Compound	Space group	System	Functional	Result
Zr2PtCo3Si2Ge2	Pmm2	1 + 1 superlattice	r2SCAN	mean Ge–neighbor distance (4 nearest neighbors) 2.331 Å
monoclinic LaZrCo2SiGe	P2/c	(2,2) superlattice	r2SCAN	mean Ge–neighbor distance (4 nearest neighbors) 2.567 Å; mean Si–neighbor distance (4 nearest neighbors) 2.391 Å
monoclinic HfZrNi2Si2Ge2	Pm	(2,2) superlattice	r2SCAN	mean Ge–neighbor distance (4 nearest neighbors) 2.526 Å; mean Si–neighbor distance (4 nearest neighbors) 2.441 Å
monoclinic Ag4SiGeS2Te4	Cm	(2,2) superlattice	HSE06	mean Ge–neighbor distance (4 nearest neighbors) 2.451 Å; mean Si–neighbor distance (4 nearest neighbors) 2.356 Å